Simulation summary

| crystal | system | method | remark | result |
|---|---|---|---|---|
| α-cristobalite SiO₂(101) surface with a single-silanol density of 4.9 nm⁻² | reaction O-SiMe3* + ZnEt2 → O-ZnEt* + SiMe3Et (inhibitor's displacement; following O-H* + SiMe3(NMe2) → O-SiMe3* + HNMe2; the grafted Si is bonded to one O of the surface), 1.63 nm² slab cell | RPBE//r2SCAN+rVV10 | not checked against measurements | adsorption energy before reaction (negative if bound) 0.46 eV; reaction energy from separated reactants to separated products 0.32 eV; product-complex energy relative to the separated reactants (products adsorbed, not yet desorbed) 0.60 eV; energy of desorption of the gaseous product -0.28 eV |
| clean Si(001)-2×1 | reaction C2H2(g) → C2H2* (addition to dangling bonds; one C atom bonds to each site) at the two atoms of one dimer (bare Ge and bare Ge), 2.36 nm² cell | HSE06-D3(BJ)//r2SCAN+rVV10 | not checked against measurements | adsorption energy before reaction (negative if bound) -0.66 eV; reaction energy relative to the separated reactants -2.05 eV |